compound	symmetry	system	theory	remark	result
lanthanum lutetium oxide	P3m1	-	MACE-MPA-0 (machine-learned potential)	without LO-TO splitting	highest Γ-point phonon frequency 526 1/cm
Al3P2As	P3m1	+1% [0001] uniaxial strain, lateral dimensions fixed	HSE06@PBE	-	calculated Eg^dir 3.232 eV
Hf2InLiO6	R3	-	SevenNet-0 (machine-learned potential)	-	formation enthalpy -2.82 eV per atom
HfZrSi2	P4/mmm	-	DFT-PBE	-	B0 117 GPa